[DFT (PBEsol)] Pd4Zn2CdSn [P4/mmm]: average volume per atom = 15.4 A^3/atom
[HSE06 hybrid DFT] Zr2Pt2GePb [R3m]: theoretical minimum vertical band gap = 1.718 eV
[DFT (PBEsol)] Mg2ScZrAu2Cu2 [P-4m2], on the lattice of Mg2ScZrAu2Ag2: phonon resistivity ρph perpendicular to c at T = 300 K = 38.37 μΩ cm, phonon-limited resistivity along the c axis at 300 K = 32.58 μΩ cm, EPC constant λ = 0.660, electronic mean free path ℓ at 300 K = 3.666 nm
[HISS] Ba3SrTa2O9 [P-3m1], +2.4% (10-10) biaxial strain, out-of-plane dimension fixed: lowest zone-center optical phonon frequency (negative if imaginary) = -78.71 cm⁻¹
[r2SCAN meta-GGA] CdZnSi2Sb4 [I-4]: average volume per atom = 28.9 A^3/atom
[SevenNet-0 (machine-learned potential)] Zr3Ti3CoSe2 [P-62m]: average volume per atom = 17.6 A^3/atom
[r2SCAN+rVV10] CoIn2 [P4/mmm]: electronic DOS in a window of about ±0.2 eV centered on the Fermi energy = 0.630 states/eV per atom, Fermi-surface average of vF = 5.134 10⁵ m/s
[r2SCAN meta-GGA] LiInZrSe3 [P2_1/m]: average volume per atom = 25.3 A^3/atom
[r2SCAN+rVV10] Au3VSSe3 [R3m]: electron effective mass m* = 1.79 m0
[MACE-MPA-0 (machine-learned potential)] Pb3MgS2Se2 [R-3m]: shear modulus (VRH average) = 21.26 GPa, VRH Young's modulus = 55.89 GPa, elastic tensor component C11 = 69.05 GPa, elastic tensor component C12 = 36.33 GPa, elastic tensor component C13 = 40.58 GPa, elastic tensor component C33 = 81.07 GPa
[MACE-MPA-0 (machine-learned potential)] YHfRuIr [I4/mmm]: formation enthalpy = -0.76 eV/atom
[r2SCAN+D3(BJ)-ATM] CuCdAlS3 [Cm]: average volume per atom = 20.2 A^3/atom
[r2SCAN+D3(BJ)] SrPt2Zn3 [P6/mmm]: formation enthalpy = -0.65 eV/atom
[r2SCAN meta-GGA] Mg5S4Se [R3m]: lowest zone-center optical phonon frequency (negative if imaginary) = 45.23 cm⁻¹
[HISS] HfGaZn [Imma]: average volume per atom = 16.4 A^3/atom
[r2SCAN meta-GGA] InGa3AlN5 [R3m]: hole effective mass (harmonic mean over directions) = 0.570 m0